Relaxed structures from a DFT study of N on As's site at the Ga core of the 90° Shockley partial in GaAs (F-43m)

They can include metastable forms and reference structures, such as a clean host or a free molecule. Learned potentials proposed many of the starting structures, and made any amorphous part.

The defect in the dipole's cell (As287Ga288N), relaxed in r2SCAN:
576
Lattice="19.6274 -19.6999 0.0151 21.968 19.6999 -0.0305 0 0 16.0337" pbc="T T T"
As 15.684 -13.528 0.01
Ga 18.009 -12.711 0.009
As 17.973 -10.251 0.007
As 10.978 -10.233 0.02
Ga 20.295 -9.44 0.004
As 20.327 -6.98 0.005
As 27.204 -6.996 -0.002
Ga 22.644 -6.156 0.002
Ga 29.506 -6.205 0.017
As 22.765 -3.695 0
As 29.565 -3.746 0.011
Ga 3.809 -2.858 0.034
Ga 18.187 -2.869 -0.002
As 3.573 -0.408 0.024
As 18.524 -0.424 -0.003
As 35.452 2.832 0.003
As 21.139 2.871 -0.006
Ga 16.624 3.738 -0.002
Ga 23.47 3.711 -0.008
Ga 37.766 3.714 -0.013
As 30.603 6.114 0.03
As 16.702 6.176 0.002
As 23.582 6.167 -0.003
Ga 18.997 6.987 -0.004
Ga 25.911 6.986 0
Ga 32.938 6.974 -0.001
As 12.126 9.392 -0.015
As 19.023 9.435 0.001
As 25.949 9.449 -0.002
Ga 14.422 10.193 0.024
Ga 21.32 10.268 -0.007
Ga 28.272 10.278 0.007
As 21.287 12.724 -0.011
As 28.244 12.747 -0.003
Ga 16.687 13.46 -0.01
Ga 23.592 13.552 -0.012
As 23.477 16.005 -0.017
Ga 18.853 16.799 -0.02
Ga 30.588 3.627 0.084
As 14.403 12.636 0.067
Ga 31.875 -3.016 0.214
Ga 13.834 0.598 0.254
As 32.436 -0.624 0.723
Ga 11.579 0.597 1.315
As 34.731 -0.615 1.741
As 12.23 -3.563 1.848
Ga 12.172 -6.041 1.941
As 28.793 -0.474 1.948
Ga 24.325 0.427 1.931
As 10.951 2.926 1.894
Ga 6.487 3.703 1.93
Ga 8.699 6.993 1.937
As 16.996 -16.817 2.007
Ga 19.304 -15.991 2.009
As 19.178 -13.538 2.008
As 26.049 -13.544 1.973
Ga 14.476 -12.738 2.015
Ga 21.489 -12.733 1.998
As 14.467 -10.255 2.008
As 21.446 -10.273 2.002
As 28.305 -10.273 1.984
Ga 30.613 -9.518 1.998
Ga 9.809 -9.356 2.02
Ga 16.804 -9.431 2.013
Ga 23.744 -9.439 2.007
As 30.606 -7.089 2.006
As 16.841 -6.963 2.017
As 23.771 -6.985 2.005
As 9.811 -6.854 1.998
Ga 19.179 -6.155 2.01
Ga 26.076 -6.179 1.999
As 5.024 -3.676 2.036
As 19.305 -3.693 2.014
As 26.168 -3.72 1.997
Ga 35.108 -3.036 2.007
Ga 21.643 -2.86 2
Ga 28.472 -2.933 2.012
Ga 14.675 -2.806 1.974
As 15.184 -0.394 2.046
As 21.969 -0.41 1.982
Ga 17.481 0.409 2.024
Ga 39.314 0.432 1.954
As 4.229 2.847 2.006
As 17.708 2.866 2.001
As 24.636 2.875 1.986
Ga 34.159 3.582 2.007
Ga 20.012 3.697 2.001
Ga 27.009 3.676 1.996
Ga 13.198 3.81 1.964
As 27.088 6.147 1.999
As 34.102 6.085 1.994
As 13.264 6.229 1.998
As 20.124 6.152 2.001
Ga 15.568 6.978 2.007
Ga 22.431 6.988 2.001
Ga 29.436 6.956 2.039
As 15.58 9.415 2.023
As 22.47 9.445 2
As 29.461 9.446 2.011
Ga 17.869 10.239 2.006
Ga 24.784 10.274 2.002
As 17.835 12.688 2.005
As 24.758 12.732 1.998
Ga 20.121 13.527 1.995
Ga 27.075 13.571 2.01
As 20.011 15.982 1.984
Ga 22.291 16.823 1.982
As 22.018 19.283 1.951
Ga 32.89 -6.307 2.113
Ga 7.339 -2.782 2.065
As 7.022 -0.334 2.098
Ga 4.652 0.401 2.078
As 31.711 2.777 2.136
As 32.857 -3.874 2.238
Ga 31.038 0.4 2.452
As 11.749 -0.368 3.639
Ga 11.182 -2.754 3.914
As 38.102 -0.424 3.902
Ga 27.648 0.407 3.903
Ga 35.712 0.421 3.875
Ga 9.848 3.797 3.923
As 9.843 6.228 3.938
As 20.442 -16.829 4.02
Ga 22.733 -16 4.022
As 22.622 -13.552 4.012
As 15.681 -13.54 4.013
Ga 18.007 -12.72 4.011
Ga 24.918 -12.746 3.997
As 17.974 -10.26 4.011
As 24.87 -10.294 4.002
As 10.976 -10.241 4.02
Ga 27.162 -9.487 3.994
Ga 13.304 -9.38 4.004
Ga 20.296 -9.449 4.007
As 27.16 -7.052 4.003
As 20.33 -6.989 4.008
As 13.32 -6.892 3.981
Ga 29.468 -6.339 4.01
Ga 22.643 -6.159 4.007
Ga 15.679 -6.107 4.018
Ga 8.669 -5.987 4.028
As 29.463 -3.921 4
As 36.24 -3.766 4.031
As 22.76 -3.701 4.003
As 15.773 -3.641 4.026
As 8.691 -3.482 4.034
Ga 3.783 -2.886 4.025
Ga 18.157 -2.851 4.015
Ga 25.075 -2.878 3.998
As 3.446 -0.434 4.027
As 25.347 -0.423 3.973
Ga 1.136 0.418 3.996
Ga 14.046 0.395 4.044
Ga 20.863 0.419 4.018
As 28.15 2.832 4.024
As 14.275 2.867 3.953
As 21.149 2.871 4.001
As 35.422 2.864 3.994
As 7.566 2.992 3.978
Ga 16.572 3.68 3.999
Ga 23.482 3.703 3.994
Ga 37.764 3.702 3.974
As 16.676 6.135 4.01
As 23.593 6.165 3.999
Ga 12.133 7.011 4
Ga 18.976 6.958 4.004
Ga 25.924 6.991 4.001
Ga 32.94 6.961 4.005
As 12.128 9.439 4.007
As 19.008 9.411 4.006
As 25.968 9.46 4.001
Ga 14.437 10.191 4.036
Ga 21.305 10.249 4.005
Ga 28.3 10.306 4.011
As 21.269 12.705 4.001
As 28.306 12.787 4.003
Ga 16.69 13.482 4.017
Ga 23.569 13.531 3.998
As 23.453 15.984 3.989
Ga 18.855 16.821 3.98
As 18.512 -0.407 4.068
Ga 30.572 3.619 4.131
As 30.597 6.107 4.071
As 14.424 12.621 4.077
Ga 31.672 -3.044 4.241
Ga 8.07 0.606 4.241
As 31.16 -0.637 4.77
Ga 10.294 0.593 5.32
As 28.855 -0.622 5.762
As 34.798 -0.474 5.928
Ga 39.258 0.42 5.93
As 10.931 2.916 5.902
As 16.961 -16.824 6.016
Ga 19.274 -15.998 6.02
As 19.165 -13.543 6.021
As 26.047 -13.517 6.022
Ga 14.513 -12.697 6.019
Ga 21.474 -12.728 6.019
As 21.435 -10.273 6.017
As 28.309 -10.264 5.999
As 14.484 -10.228 6.007
Ga 23.74 -9.459 6.007
Ga 30.61 -9.488 6.028
Ga 9.816 -9.381 6.031
Ga 16.819 -9.423 6.015
As 30.606 -7.056 6.037
As 16.852 -6.963 6.009
As 23.759 -7.005 6.011
As 9.824 -6.891 6.031
Ga 19.189 -6.157 6.012
Ga 26.062 -6.21 6.01
Ga 12.173 -6.048 6.008
As 26.13 -3.761 6.01
As 5 -3.702 6.018
As 19.314 -3.699 6.008
As 12.225 -3.563 6.006
Ga 28.429 -3.028 5.985
Ga 21.65 -2.865 6.008
Ga 35.084 -2.941 6.018
Ga 7.302 -2.803 6.019
As 21.979 -0.417 6.016
Ga 24.301 0.437 5.996
As 4.231 2.868 6.014
As 17.689 2.863 6.009
As 24.618 2.883 6.007
Ga 6.495 3.741 6.017
Ga 13.223 3.708 5.968
Ga 20.007 3.686 6.003
Ga 26.975 3.701 6.001
Ga 34.24 3.701 6.039
As 20.119 6.145 6.008
As 13.253 6.158 5.989
As 27.076 6.162 6.013
As 34.154 6.167 6.012
Ga 8.708 6.997 5.96
Ga 15.55 6.954 6.016
Ga 22.431 6.976 6.004
Ga 29.42 6.978 6.049
As 15.572 9.397 6.037
As 22.467 9.434 6.006
As 29.457 9.454 6.023
Ga 17.866 10.218 6.011
Ga 24.781 10.258 6.005
As 17.838 12.665 6.01
As 24.75 12.716 6
Ga 20.115 13.528 6.003
Ga 27.066 13.547 5.999
As 20.005 15.987 5.99
Ga 22.287 16.823 5.991
As 21.979 19.282 5.966
Ga 32.901 -6.292 6.091
Ga 14.637 -2.782 6.055
As 6.762 -0.392 6.093
Ga 4.479 0.407 6.057
Ga 17.319 0.417 6.069
As 32.872 -3.856 6.171
As 14.925 -0.332 6.194
As 31.914 2.83 6.151
Ga 32.564 0.447 6.456
As 10.186 -0.393 7.633
Ga 10.812 -2.776 7.916
As 25.505 -0.421 7.937
Ga 27.899 0.421 7.898
Ga 35.948 0.396 7.892
Ga 9.866 3.769 7.919
As 20.433 -16.83 8.025
Ga 22.723 -16.001 8.026
As 15.684 -13.529 8.029
As 22.626 -13.546 8.024
Ga 18.009 -12.712 8.03
Ga 24.913 -12.7 8.02
As 17.972 -10.251 8.025
As 24.883 -10.252 8.017
As 10.975 -10.229 8.047
Ga 13.313 -9.406 8.017
Ga 20.295 -9.442 8.025
Ga 27.184 -9.448 8.006
As 20.327 -6.981 8.022
As 27.204 -6.997 8.016
As 13.35 -6.933 7.995
Ga 22.644 -6.157 8.016
Ga 29.507 -6.206 8.035
Ga 8.593 -6.104 8.039
Ga 15.702 -6.137 8.018
As 36.231 -3.793 8.005
As 8.498 -3.651 8.038
As 15.825 -3.681 8.014
As 22.764 -3.695 8.015
As 29.566 -3.746 8.029
Ga 3.809 -2.873 8.031
Ga 18.186 -2.87 8.018
Ga 25.084 -2.865 8.008
As 18.522 -0.424 8.021
As 38.25 -0.431 7.98
Ga 1.115 0.413 8.038
Ga 20.845 0.42 8.002
As 35.451 2.832 8.023
As 7.625 2.875 8.007
As 21.137 2.87 8.012
As 28.186 2.861 7.983
As 14.352 2.997 8.005
Ga 16.635 3.748 8.014
Ga 23.468 3.708 8.01
Ga 37.766 3.713 8.009
As 30.602 6.114 8.049
As 9.838 6.202 7.958
As 16.707 6.183 8.021
As 23.58 6.163 8.014
Ga 12.135 6.976 7.989
Ga 19 6.989 8.014
Ga 25.91 6.979 8.019
Ga 32.938 6.977 8.021
As 12.133 9.407 8.002
As 19.021 9.436 8.019
As 25.946 9.44 8.016
Ga 14.428 10.202 8.041
Ga 21.318 10.264 8.011
Ga 28.272 10.266 8.027
As 21.279 12.719 8.007
As 28.247 12.728 8.012
Ga 16.69 13.464 8.008
Ga 23.581 13.543 8.005
As 23.471 15.997 7.995
Ga 18.853 16.803 7.999
As 3.45 -0.425 8.091
Ga 7.911 0.401 8.113
Ga 30.589 3.627 8.102
As 14.406 12.643 8.085
Ga 31.876 -3.015 8.232
Ga 13.88 0.615 8.282
As 32.438 -0.624 8.739
Ga 11.629 0.619 9.3
As 34.731 -0.615 9.761
As 12.228 -3.553 9.88
Ga 24.325 0.428 9.949
As 10.964 2.933 9.902
As 16.996 -16.816 10.034
Ga 19.304 -15.992 10.039
As 19.178 -13.539 10.032
As 26.048 -13.536 10.012
Ga 14.476 -12.738 10.034
Ga 21.488 -12.733 10.036
As 14.467 -10.256 10.027
As 21.446 -10.273 10.026
As 28.306 -10.272 10.006
Ga 30.613 -9.518 10.018
Ga 16.805 -9.432 10.031
Ga 23.743 -9.437 10.019
As 30.606 -7.088 10.025
As 16.841 -6.964 10.035
As 23.771 -6.984 10.019
Ga 19.18 -6.155 10.028
Ga 26.076 -6.179 10.016
Ga 12.173 -6.034 9.966
As 5.023 -3.675 10.04
As 19.306 -3.694 10.033
As 26.168 -3.72 10.013
Ga 35.109 -3.036 10.026
Ga 21.643 -2.86 10.017
Ga 28.472 -2.933 10.028
Ga 14.674 -2.807 9.999
As 28.793 -0.474 9.964
As 21.97 -0.41 10.001
Ga 39.314 0.433 10.007
As 4.233 2.852 10.008
As 17.71 2.867 10.02
As 24.636 2.876 10.004
Ga 34.159 3.583 10.027
Ga 6.491 3.714 10.004
Ga 20.014 3.697 10.02
Ga 27.009 3.677 10.015
Ga 13.206 3.82 9.982
As 27.089 6.148 10.018
As 34.102 6.085 10.014
As 13.267 6.237 10.015
As 20.125 6.153 10.019
Ga 8.7 6.993 9.964
Ga 15.572 6.983 10.026
Ga 22.432 6.988 10.019
As 15.581 9.418 10.041
As 22.471 9.446 10.018
As 29.463 9.448 10.035
Ga 17.871 10.241 10.025
Ga 24.785 10.275 10.018
As 17.836 12.69 10.024
As 24.76 12.733 10.012
Ga 20.121 13.529 10.014
Ga 27.076 13.573 10.015
As 20.011 15.983 10.001
Ga 22.292 16.824 9.998
As 22.019 19.284 10.038
Ga 9.81 -9.352 10.06
As 9.813 -6.848 10.06
Ga 32.89 -6.307 10.131
Ga 7.334 -2.776 10.077
As 15.186 -0.397 10.086
Ga 4.654 0.406 10.071
Ga 17.482 0.409 10.053
Ga 29.437 6.957 10.06
As 31.711 2.777 10.155
As 32.857 -3.873 10.256
As 7.019 -0.34 10.29
Ga 31.038 0.4 10.468
As 11.691 -0.331 11.644
Ga 11.152 -2.719 11.928
As 38.09 -0.428 11.934
Ga 27.648 0.407 11.919
Ga 35.704 0.421 11.897
Ga 9.818 3.736 11.938
As 20.466 -16.828 12.044
As 22.633 -13.577 12.039
As 15.681 -13.54 12.033
Ga 18.007 -12.719 12.032
Ga 24.909 -12.72 12.015
As 17.975 -10.26 12.03
As 24.866 -10.276 12.02
As 10.979 -10.243 12.047
Ga 27.163 -9.486 12.013
Ga 13.306 -9.377 12.023
Ga 20.296 -9.447 12.028
As 27.16 -7.05 12.021
As 20.33 -6.988 12.026
As 13.322 -6.889 12.001
Ga 29.468 -6.338 12.027
Ga 22.643 -6.158 12.022
Ga 15.681 -6.107 12.037
As 29.462 -3.921 12.017
As 36.24 -3.77 12.049
As 22.762 -3.701 12.019
As 15.775 -3.642 12.046
Ga 3.786 -2.863 12.023
Ga 18.159 -2.851 12.034
Ga 25.076 -2.877 12.014
As 25.348 -0.422 11.989
Ga 20.867 0.421 12.039
As 28.15 2.833 12.041
As 7.538 2.895 12.041
As 14.276 2.871 11.97
As 21.152 2.873 12.02
As 35.422 2.864 12.013
Ga 16.573 3.682 12.017
Ga 23.484 3.707 12.012
Ga 37.764 3.702 11.996
As 16.677 6.137 12.028
As 9.828 6.182 11.956
As 23.597 6.171 12.017
Ga 12.117 6.989 12.017
Ga 18.978 6.962 12.023
Ga 25.927 7 12.02
Ga 32.94 6.96 12.027
As 12.12 9.422 12.025
As 19.013 9.415 12.024
As 25.974 9.473 12.019
Ga 21.31 10.256 12.023
Ga 28.303 10.324 12.031
As 21.279 12.712 12.018
As 28.311 12.816 12.018
Ga 16.687 13.477 12.036
Ga 23.582 13.543 12.014
As 23.461 15.996 12.001
Ga 18.856 16.818 11.999
Ga 22.775 -16.04 12.063
Ga 8.653 -5.914 12.079
As 8.647 -3.367 12.102
As 3.575 -0.412 12.1
As 18.516 -0.407 12.092
Ga 1.217 0.426 12.062
Ga 14.008 0.404 12.063
Ga 30.571 3.619 12.149
As 30.597 6.107 12.09
Ga 14.43 10.182 12.053
As 14.42 12.614 12.095
Ga 31.671 -3.044 12.259
Ga 7.904 0.453 12.598
As 31.157 -0.638 12.787
Ga 10.257 0.565 13.386
As 28.853 -0.622 13.778
As 34.785 -0.478 13.944
Ga 39.269 0.424 13.946
As 10.924 2.889 13.918
As 16.972 -16.822 14.033
Ga 19.289 -15.999 14.037
As 19.169 -13.543 14.038
As 26.044 -13.476 14.035
Ga 14.512 -12.696 14.036
Ga 21.482 -12.737 14.035
As 21.437 -10.278 14.034
As 28.313 -10.268 14.016
As 14.486 -10.228 14.023
Ga 30.611 -9.489 14.045
Ga 9.813 -9.365 14.048
Ga 16.82 -9.422 14.032
Ga 23.735 -9.45 14.026
As 16.855 -6.963 14.026
As 23.757 -6.998 14.029
As 9.819 -6.866 14.05
Ga 19.19 -6.155 14.029
Ga 26.062 -6.208 14.027
Ga 12.172 -6.034 14.022
As 26.129 -3.759 14.027
As 19.317 -3.699 14.025
As 5.019 -3.595 14.035
As 12.213 -3.55 14.012
Ga 28.428 -3.028 14.002
Ga 21.652 -2.866 14.025
Ga 35.082 -2.943 14.035
As 21.985 -0.418 14.033
Ga 24.304 0.439 14.013
As 4.307 2.77 14.031
As 17.69 2.864 14.027
As 24.62 2.885 14.024
Ga 13.214 3.696 13.984
Ga 20.009 3.691 14.021
Ga 26.976 3.704 14.018
Ga 6.493 3.802 14.018
As 13.244 6.146 14.006
As 20.126 6.153 14.025
As 27.078 6.167 14.03
As 34.156 6.163 14.028
Ga 15.543 6.948 14.033
Ga 8.715 6.992 13.975
Ga 22.439 6.99 14.021
As 22.483 9.454 14.023
As 29.457 9.464 14.04
Ga 17.864 10.216 14.028
Ga 24.801 10.294 14.022
As 17.84 12.664 14.027
As 24.786 12.766 14.016
Ga 20.118 13.529 14.019
Ga 27.113 13.621 14.016
As 20.012 15.988 14.007
Ga 22.297 16.824 14.008
As 21.999 19.281 13.983
As 30.606 -7.058 14.054
Ga 32.9 -6.294 14.108
Ga 14.629 -2.779 14.068
Ga 7.208 -2.41 14.055
N 6.797 -0.385 14.148
Ga 4.899 0.266 14.086
Ga 17.31 0.419 14.085
Ga 34.239 3.698 14.055
Ga 29.421 6.984 14.065
As 15.569 9.392 14.054
As 32.87 -3.858 14.189
As 14.909 -0.33 14.205
As 31.912 2.829 14.168
Ga 32.557 0.446 14.475
As 10.132 -0.41 15.662
Ga 7.752 0.279 15.823
Ga 10.796 -2.78 15.925
Ga 27.9 0.42 15.914
Ga 35.94 0.395 15.899
Ga 9.837 3.717 15.93
As 20.458 -16.828 16.034
Ga 22.767 -16.041 16.017
As 22.638 -13.571 16.03
Ga 24.906 -12.683 16.035
As 24.88 -10.24 16.034
Ga 13.315 -9.405 16.03
Ga 27.185 -9.446 16.019
As 13.351 -6.932 16.005
Ga 15.702 -6.136 16.032
Ga 8.566 -6.043 16.028
As 36.231 -3.796 16.021
As 15.825 -3.68 16.025
As 8.447 -3.565 16.003
Ga 25.085 -2.865 16.026
As 25.506 -0.421 15.955
As 38.239 -0.435 15.98
Ga 1.193 0.423 16.009
Ga 20.847 0.421 16.015
As 7.589 2.805 15.955
As 28.186 2.861 15.999
As 14.339 2.98 16.022
As 9.824 6.164 15.974
Ga 12.121 6.956 16.008
